Simulation summary

With MS2, we obtain for In2SbS in P4/mmm a density of states within about 0.2 eV of the Fermi energy of 0.324 states/eV per atom.